First-principles data

| crystal | space group | case | method | remark | result |
|---|---|---|---|---|---|
| ordered GaSb0.75As0.25 | P-43m | interstitial magnesium atom (Mg_i) | a hydrogen-like model (on r²SCAN+rVV10's band mass) | a hydrogen-like estimate | depth of the donor charge transition level from the CBM 0.01 eV; deepest defect energy level (above the VBM or below the CBM, whichever is closer) 0.04 eV |
| Sr4Ti3O10 | I4/mmm | Na on Sr's site | r²SCAN, against HSE06's band edges | - | depth of the donor charge transition level from the CBM 2.78 eV; deepest defect energy level (above the VBM or below the CBM, whichever is closer) 0.58 eV; acceptor CTL w.r.t. VBM 0.58 eV; defect capture barrier Eb (classical) 0.72 eV; peak position of the acceptor luminescence band 1.79 eV |
| B2C18O4F12 | P2_1/c | interstitial nickel atom (Ni_i) | r²SCAN+rVV10, against HSE06's band edges | - | depth of the donor charge transition level from the CBM 0.34 eV; deepest defect energy level (above the VBM or below the CBM, whichever is closer) 0.34 eV |
| ordered W0.5Mo0.5O3 | Amm2 | tantalum substitutional on tungsten (Ta_W) | r²SCAN, against HSE06's band edges | - | depth of the donor charge transition level from the CBM 1.65 eV; acceptor CTL w.r.t. VBM 1.07 eV; deepest defect energy level (above the VBM or below the CBM, whichever is closer) 1.07 eV |
| ZB InP | - | cobalt substitutional on indium (Co_In) | r²SCAN, against HSE06's band edges | - | depth of the donor charge transition level from the CBM 1.30 eV; acceptor CTL w.r.t. VBM 0.19 eV; deepest defect energy level (above the VBM or below the CBM, whichever is closer) 0.19 eV |
| low-pressure Mg3BN3 | - | interstitial silver atom (Ag_i) | a hydrogen-like model (on r²SCAN's band mass) | a hydrogen-like estimate | depth of the donor charge transition level from the CBM 0.07 eV; deepest defect energy level (above the VBM or below the CBM, whichever is closer) 0.07 eV |
| SrAl4O7 | C2/c | Fe on Al's site | r²SCAN, against HSE06's band edges | - | depth of the donor charge transition level from the CBM 4.92 eV; acceptor CTL w.r.t. VBM 3.93 eV; deepest defect energy level (above the VBM or below the CBM, whichever is closer) 1.61 eV |
| Mg8ZnN6 | P63/mcm | Si on N's site | r²SCAN, against HSE06's band edges | - | depth of the donor charge transition level from the CBM 1.30 eV; acceptor CTL w.r.t. VBM 1.36 eV; deepest defect energy level (above the VBM or below the CBM, whichever is closer) 0.88 eV |
| Lu2Mo3O12 | Pbcn | Cr on Lu's site | r²SCAN, against HSE06's band edges | - | depth of the donor charge transition level from the CBM 3.73 eV; acceptor CTL w.r.t. VBM 5.04 eV; deepest defect energy level (above the VBM or below the CBM, whichever is closer) 1.75 eV |
| fergusonite LuNbO4 | C2/c | molybdenum substitutional on niobium (Mo_Nb) | r²SCAN, against HSE06's band edges | - | depth of the donor charge transition level from the CBM 1.90 eV; acceptor CTL w.r.t. VBM 4.07 eV; deepest defect energy level (above the VBM or below the CBM, whichever is closer) 1.90 eV; defect emission peak energy 2.42 eV; defect capture barrier Eb (classical) 1.60 eV |
| Bi3ScO6 | R-3 | interstitial magnesium atom (Mg_i) | r²SCAN, against HSE06's band edges | - | depth of the donor charge transition level from the CBM 1.04 eV; deepest defect energy level (above the VBM or below the CBM, whichever is closer) 1.04 eV |
| stannite Cu2ZnGeS4 | - | niobium substitutional on copper (Nb_Cu) | r²SCAN, against HSE06's band edges | - | depth of the donor charge transition level from the CBM 0.16 eV; acceptor CTL w.r.t. VBM 1.47 eV; deepest defect energy level (above the VBM or below the CBM, whichever is closer) 0.77 eV |
| stannite CuZn2InS4 | I-42m | chromium substitutional on indium (Cr_In) | r²SCAN, against HSE06's band edges | - | depth of the donor charge transition level from the CBM 1.41 eV; acceptor CTL w.r.t. VBM 1.49 eV; deepest defect energy level (above the VBM or below the CBM, whichever is closer) 0.63 eV; defect emission peak energy 1.10 eV; defect capture barrier Eb (classical) 0.97 eV |
| Cd2OSe | I-42d | interstitial Li | a hydrogen-like model (on r²SCAN's band mass) | a hydrogen-like estimate | depth of the donor charge transition level from the CBM 0.01 eV; deepest defect energy level (above the VBM or below the CBM, whichever is closer) 0.01 eV |
| rock-salt ZnO | Fm-3m | interstitial P | a hydrogen-like model (on r²SCAN's band mass) | a hydrogen-like estimate | depth of the donor charge transition level from the CBM 0.01 eV |
| ZrSnO3 | R-3 | interstitial Ag | r²SCAN+rVV10, against HSE06's band edges | - | depth of the donor charge transition level from the CBM 1.42 eV; acceptor CTL w.r.t. VBM 1.68 eV; deepest defect energy level (above the VBM or below the CBM, whichever is closer) 1.42 eV |